According to one-shot HSE06 on r²SCAN+rVV10 orbitals and geometries, a slab model of the tetragonal ZrO<sub>2</sub> (101) surface (P42/nmc, free-standing, 6 cation layers) (indexing cell: 3.6 × 3.6 × 5.2 Å, surfaces: bare, defects per 45 Å² cell: 2 Sm_Zr and 1 V_O, dopant position: second cation layer) (remark: the same calculation in r2SCAN+rVV10 missed its lab check; the doped film is only metastable with the dopants in the middle) has a Sm dopant segregation energy from the center of the film (negative favors segregation) of -0.416 eV per Sm.
At the LDA on r²SCAN+rVV10 geometries level, a free-standing (-111) slab of monoclinic (P21/c) Hf<sub>0.5</sub>Zr<sub>0.5</sub>O<sub>2</sub> with 6 cation layers (alternating Hf and Zr planes, bare slab, 2 Sm replacing Hf plus 1 O vacancy per 44 Å² in-plane cell, dopants in the topmost cation layer) (remark: the same calculation in r2SCAN+rVV10 missed its lab check) shows a Sm dopant segregation energy from the center of the film (negative favors segregation) of -1.207 eV per Sm.